Calculated properties

When Ta on Hf's site next to Y on Hf's site in HfZrO4 in Pc (an ordered alloy) is calculated with HSE, the binding energy (positive if they attract) (Ta_Hf(+1) + Y_Hf(0) → Ta_Hf–Y_Hf(+1)) is 0.05 eV, the binding energy (positive if they attract) (Ta_Hf(+1) + Y_Hf(-1) → Ta_Hf–Y_Hf(0)) is 0.23 eV and the binding energy (positive if they attract) (Ta_Hf(0) + Y_Hf(-1) → Ta_Hf–Y_Hf(-1)) is 0.05 eV.

We ran HSE on a missing Si atom next to an O interstitial defect (v_Si–Oᵢ) in β-trisilicon tetranitride (remark: the host may rearrange around v_Si–O_i(-6); v_Si–O_i(-6) may not be converged; v_Si–O_i can rearrange into a lower defect; v_Si(-4) may not be converged; v_Si can rearrange into a lower defect; the host may rearrange around O_i(-2)) and found that its binding energy (positive if they attract) (v_Si(-4) + O_i(-2) → v_Si–O_i(-6)) is -1.89 eV.

When a Mg substitutional on Si next to a Cu interstitial defect (Mg_Si–Cuᵢ) in quartz (silicon(IV) oxide) in P3₂21 is calculated with HSE (remark: Mg_Si–Cu_i(0) can rearrange into a lower defect; Mg_Si–Cu_i can rearrange into a lower defect; the host may rearrange around Mg_Si(0)), the binding energy (positive if they attract) (between neutral defects) is 8.23 eV.

We ran HSE on a F interstitial defect next to a H interstitial defect (Fᵢ–Hᵢ) in baddeleyite-type hafnium(IV) oxide (remark: F_i–H_i can rearrange into a lower defect; F_i(+1) can rearrange into a lower defect; F_i can rearrange into a lower defect) and found that its binding energy (positive if they attract) (Fermi level at the host's own trapped hole's level) is -0.05 eV.

When a Sc substitutional on Mg next to a H interstitial defect (Sc_Mg–Hᵢ) in cubic magnesium monoxide in Fm3̄m is calculated with HSE, the binding energy (positive if they attract) (Fermi level at the valence band's top) is -0.35 eV, the binding energy (positive if they attract) (Fermi level at mid-gap) is -0.35 eV, the binding energy (positive if they attract) (Fermi level at the conduction band's bottom) is 1.04 eV and the binding energy (positive if they attract) (between neutral defects) is 3.41 eV.

When C on O's site next to C on O's site in α-Al2O3 in R-3c is calculated with HSE (remark: C_O–C_O(-4) may not be converged; a level of C_O–C_O may be missing), the binding energy (positive if they attract) (C_O(-2) + C_O(-2) → C_O–C_O(-4)) is -0.28 eV.

When a Be substitutional on Al next to a missing N atom (BeAl–VN) in wurtzite aluminium nitride in P6₃mc is calculated with HSE, the binding energy (positive if they attract) (Fermi level at the valence band's top) is 2.03 eV, the binding energy (positive if they attract) (Fermi level at mid-gap) is 1.46 eV, the binding energy (positive if they attract) (Fermi level at the conduction band's bottom) is -0.43 eV and the binding energy (positive if they attract) (between neutral defects) is 4.69 eV.

We ran HSE on a vacancy of O next to interstitial H in hexagonal La2O3 in P-3m1 and found that its binding energy (positive if they attract) (Fermi level at the host's own trapped hole's level) is -0.32 eV and its binding energy (positive if they attract) (Fermi level at the conduction band's bottom) is 0.24 eV.

When a Si substitutional on Zr next to a F interstitial defect (Si_Zr–Fᵢ) in m-zirconium(IV) oxide is calculated with r²SCAN (remark: the host may rearrange around Si_Zr–F_i(0); Si_Zr–F_i can rearrange into a lower defect; the host may rearrange around F_i(0); F_i can rearrange into a lower defect), the binding energy (positive if they attract) (Si_Zr(0) + F_i(0) → Si_Zr–F_i(0)) is 0.87 eV.

When B on the N site next to a H interstitial defect (B_N–Hᵢ) in hexagonal boron nitride is calculated with HSE, the binding energy (positive if they attract) (Fermi level at mid-gap) is 2.29 eV, the binding energy (positive if they attract) (Fermi level at the conduction band's bottom) is -0.26 eV and the binding energy (positive if they attract) (between neutral defects) is 3.13 eV.

When a Ge substitutional on Ga next to a H interstitial defect (Ge_Ga–Hᵢ) in wurtzite gallium mononitride in P6₃mc is calculated with HSE, the binding energy (positive if they attract) (Fermi level at the valence band's top) is -0.44 eV, the binding energy (positive if they attract) (Fermi level at mid-gap) is -0.44 eV, the binding energy (positive if they attract) (Fermi level at the conduction band's bottom) is 0.71 eV and the binding energy (positive if they attract) (between neutral defects) is 1.45 eV.

When a Zn substitutional on In next to a Zr substitutional on In (ZnIn–ZrIn) in cubic diindium trioxide is calculated with r²SCAN, the binding energy (positive if they attract) (Zn_In(0) + Zr_In(+1) → Zn_In–Zr_In(+1)) is 0.13 eV and the binding energy (positive if they attract) (Zn_In(-1) + Zr_In(+1) → Zn_In–Zr_In(0)) is 0.48 eV.

When a Ge substitutional on Si next to a missing C atom (GeSi–VC) in 4H-carborundum is calculated with HSE, the binding energy (positive if they attract) (Ge_Si(0) + v_C(+2) → Ge_Si–v_C(+2)) is 0.49 eV, the binding energy (positive if they attract) (Ge_Si(0) + v_C(+1) → Ge_Si–v_C(+1)) is 0.51 eV, the binding energy (positive if they attract) (Ge_Si(0) + v_C(0) → Ge_Si–v_C(0)) is 0.55 eV, the binding energy (positive if they attract) (Ge_Si(0) + v_C(-1) → Ge_Si–v_C(-1)) is 0.59 eV and the binding energy (positive if they attract) (Ge_Si(0) + v_C(-2) → Ge_Si–v_C(-2)) is 0.62 eV.

When an Al substitutional on Ga next to a F substitutional on O (AlGa–FO) in monoclinic indium gallium zinc oxide in P2/m (ordered mixed crystal) is calculated with PBE0, the binding energy (positive if they attract) (Al_Ga(0) + F_O(+1) → Al_Ga–F_O(+1)) is 0.08 eV.

We ran HSE on a Cl substitutional on O next to a Cl substitutional on O (ClO–ClO) in cuprite red copper oxide and found that its binding energy (positive if they attract) (Fermi level at the valence band's top) is -0.11 eV, its binding energy (positive if they attract) (Fermi level at mid-gap) is 0.80 eV and its binding energy (positive if they attract) (between neutral defects) is 1.56 eV.

We ran HSE on a C substitutional on O next to a Zr substitutional on Ga (CO–ZrGa) in monoclinic gallium sesquioxide (remark: C_O–Zr_Ga(+5) has rearranged away from the named sites; C_O–Zr_Ga(+5) may not be converged; C_O(+5) may not be converged) and found that its binding energy (positive if they attract) (Fermi level at the host's own trapped hole's level) is -1.99 eV.